DFT results

Calculations on O6PbSr2Ti in P4mm, tetragonal with DFT-PBEsol yield a compression modulus of 79 GPa.

With PET-MAD-S 1.6 (machine-learned potential), we obtain for N2ScY in C2/m, monoclinic a compression modulus of 159 GPa.

Calculations on ordered Ga0.5Al0.5P in P3m1, trigonal with DFT-PBE yield a compression modulus of 80 GPa.

With GFN1-xTB (tight binding), we obtain for C3Si7 in R3m, rhombohedral (remark: doubtful: it relaxed to a cell whose proportions differ from the given one's by over 8%) a compression modulus of 129 GPa.

Calculations on AlN2Y in P-4m2, tetragonal with DFT-PBEsol yield a compression modulus of 146 GPa.

Calculations on MgBeSe2 in R-3m with vdW-DF-cx (remark: doubtful: the cell isn't fully relaxed) yield a compression modulus of 120 GPa.

Calculations on rock salt CTi with GFN1-xTB (tight binding) yield a compression modulus of 273 GPa. Experimentally, it has a bulk modulus of 241 GPa (single crystal, 298 K).

Calculations on CsCl-type AlPt with rev-vdW-DF2 yield a compression modulus of 192 GPa.

Calculations on NiPt2Re in P4/mmm, tetragonal with PET-OMat-S (machine-learned potential) yield a compression modulus of 282 GPa.

With PET-OMat-S (machine-learned potential), we obtain for Co3PtGeSi3 in R3 a compression modulus of 192 GPa.

Calculations on Heusler AgAuZn2 with MACE-MPA-0 (machine-learned potential) yield a compression modulus of 103 GPa.

With DFT-PBE, we obtain for La3PbC in Pm-3m a compression modulus of 60 GPa.

Calculations on WAl5 in P6322 with DFT-r2SCAN yield a compression modulus of 140 GPa.

With MACE-MPA-0 (machine-learned potential), we obtain for ordered Mg0.5Zn0.5Se in R3m, rhombohedral a compression modulus of 51 GPa.

Calculations on Ni7Ru in Fm-3m, cubic with DFT-PBEsol yield a compression modulus of 236 GPa.

Calculations on ordered PbHgSe0.5Te1.5 in Cm, monoclinic with PET-OMAD-S (machine-learned potential) yield a compression modulus of 34 GPa.

Calculations on CoFe2Mn in R-3m, rhombohedral with MACE-MPA-0 (machine-learned potential) yield a compression modulus of 136 GPa.

Calculations on cubic perovskite BaO3Ti with DFT-r2SCAN yield a compression modulus of 180 GPa. As measured, BaO3Ti (Pm-3m) has a bulk modulus of 200 GPa (cubic perovskite).

Calculations on cuprite (Cu2O) with DFT (LDA) (remark: doubtful) yield a compression modulus of 155 GPa. Experimentally, Cu2O (Pn-3m) has a bulk modulus of 105.7 GPa (Cu2O type, 293 K, adiabatic, Hill average from single-crystal elastic constants, ultrasonic pulse).

With PET-OMAD-S+D3(BJ) (machine-learned potential), we obtain for CsF6KPt in F-43m, cubic a compression modulus of 20 GPa.

Calculations on AlInO3 in R-3, rhombohedral with DFT-PBEsol yield a compression modulus of 199 GPa.

Calculations on CaF4Pb in R-3m, rhombohedral with DFT-PBEsol yield a compression modulus of 81 GPa.

With DFT (LDA), we obtain for LaScAl2O6 in P4/mmm a compression modulus of 225 GPa.

Calculations on ScInN2 in P4/mmm with DFT-PBEsol yield a compression modulus of 194 GPa.

Calculations on Mn2OSe in P-4m2, tetragonal with PET-OMat-S (machine-learned potential) yield a compression modulus of 65 GPa.

Calculations on BiIn in P4/mmm, tetragonal with DFT-PBEsol yield a compression modulus of 49 GPa.

With DFT-PBEsol, we obtain for Si5Sn7 in C2, monoclinic a compression modulus of 57 GPa.

With DFT-PBEsol, we obtain for OZn in F-43m, cubic a compression modulus of 146 GPa. Experimentally, OZn (P63mc) has a bulk modulus of 139.4 GPa (adiabatic).

Calculations on CrHf2N3 in P-3m1, trigonal with SevenNet-l3i5 (machine-learned potential) yield a compression modulus of 308 GPa.

With MACE-MPA-0+D3(BJ) (machine-learned potential), we obtain for BiAsSTe2 in R3m a compression modulus of 17 GPa.

With DFT-PBE, we obtain for CdPb2Se3 in P-3m1, trigonal a compression modulus of 51 GPa.

With SevenNet-l3i5 (machine-learned potential), we obtain for LaYFe2O6 in P-3m1 (remark: not the ground state) a compression modulus of 147 GPa.